Calculated properties

Compound; Symmetry; Theory; Result
stannite Cu2CdSnSe4; I-42m; DFT-r2SCAN; "root-mean-square displacement of copper along the c axis at 298 K 0.150 Å; rms vibrational amplitude of copper in a direction perpendicular to c at 298 K 0.139 Å; root-mean-square displacement of cadmium along the c axis at 298 K 0.136 Å; rms vibrational amplitude of cadmium in a direction perpendicular to c at 298 K 0.129 Å; root-mean-square displacement of tin along the c axis at 298 K 0.102 Å; rms vibrational amplitude of tin in a direction perpendicular to c at 298 K 0.104 Å"
Tm(OH)2Cl; P21/m; r²SCAN+rVV10; "H a-axis RMS displacement at 298 K 0.165 Å; square root of the b-axis mean-square displacement of H at 298 K 0.182 Å; root-mean-square displacement of hydrogen along the c axis at 298 K 0.123 Å; Cl a-axis RMS displacement at 298 K 0.111 Å; square root of the b-axis mean-square displacement of Cl at 298 K 0.096 Å; root-mean-square displacement of chlorine along the c axis at 298 K 0.093 Å"
triclinic RbScHBP2O9; P-1, #2; DFT-r2SCAN; "P a-axis RMS displacement at 298 K 0.071 Å; square root of the b-axis mean-square displacement of P at 298 K 0.073 Å; root-mean-square displacement of phosphorus along the c axis at 298 K 0.078 Å; O a-axis RMS displacement at 298 K 0.097 Å; square root of the b-axis mean-square displacement of O at 298 K 0.100 Å; root-mean-square displacement of oxygen along the c axis at 298 K 0.101 Å"
monoclinic Pd7Se2; P21/c, #14; DFT-r2SCAN; "Pd a-axis RMS displacement at 298 K 0.105 Å; square root of the b-axis mean-square displacement of Pd at 298 K 0.100 Å; root-mean-square displacement of palladium along the c axis at 298 K 0.105 Å; Se a-axis RMS displacement at 298 K 0.096 Å; square root of the b-axis mean-square displacement of Se at 298 K 0.091 Å; root-mean-square displacement of selenium along the c axis at 298 K 0.115 Å"
orthorhombic Na3WO4F; Pnma, #62; DFT-r2SCAN; "Na a-axis RMS displacement at 298 K 0.130 Å; square root of the b-axis mean-square displacement of Na at 298 K 0.125 Å; root-mean-square displacement of sodium along the c axis at 298 K 0.121 Å; W a-axis RMS displacement at 298 K 0.107 Å; square root of the b-axis mean-square displacement of W at 298 K 0.096 Å; root-mean-square displacement of tungsten along the c axis at 298 K 0.089 Å"
tetragonal Cu4TiTe4; I-42m, #121; DFT-r2SCAN; "root-mean-square displacement of copper along the c axis at 298 K 0.114 Å; rms vibrational amplitude of copper in a direction perpendicular to c at 298 K 0.120 Å; root-mean-square displacement of titanium along the c axis at 298 K 0.081 Å; rms vibrational amplitude of titanium in a direction perpendicular to c at 298 K 0.084 Å; root-mean-square displacement of tellurium along the c axis at 298 K 0.098 Å; rms vibrational amplitude of tellurium in a direction perpendicular to c at 298 K 0.098 Å"
orthorhombic CaNi(AsO4)(OH); P212121, #19; r²SCAN+U; "O a-axis RMS displacement at 298 K 0.085 Å; square root of the b-axis mean-square displacement of O at 298 K 0.091 Å; root-mean-square displacement of oxygen along the c axis at 298 K 0.087 Å"
monoclinic TlZn(SO4)Cl; P21/c, #14; DFT-r2SCAN; "O a-axis RMS displacement at 298 K 0.177 Å; square root of the b-axis mean-square displacement of O at 298 K 0.175 Å; root-mean-square displacement of oxygen along the c axis at 298 K 0.164 Å"
orthorhombic CsPuTeO6; Imma, #74; DFT-r2SCAN; "Te a-axis RMS displacement at 298 K 0.056 Å; square root of the b-axis mean-square displacement of Te at 298 K 0.072 Å; root-mean-square displacement of tellurium along the c axis at 298 K 0.062 Å; O a-axis RMS displacement at 298 K 0.100 Å; square root of the b-axis mean-square displacement of O at 298 K 0.110 Å; root-mean-square displacement of oxygen along the c axis at 298 K 0.104 Å"
rhombohedral Ca3ZnMnO6; R-3c, #167; r²SCAN+U; "root-mean-square displacement of oxygen along the c axis at 298 K 0.080 Å; rms vibrational amplitude of oxygen in a direction perpendicular to c at 298 K 0.084 Å"
orthorhombic Na2PdS2; Cmc21, #36; DFT-r2SCAN; "S a-axis RMS displacement at 298 K 0.092 Å; square root of the b-axis mean-square displacement of S at 298 K 0.118 Å; root-mean-square displacement of sulfur along the c axis at 298 K 0.108 Å"
Tl3BSe3; P21/m; r²SCAN+rVV10; "Se a-axis RMS displacement at 298 K 0.176 Å; square root of the b-axis mean-square displacement of Se at 298 K 0.153 Å; root-mean-square displacement of selenium along the c axis at 298 K 0.186 Å"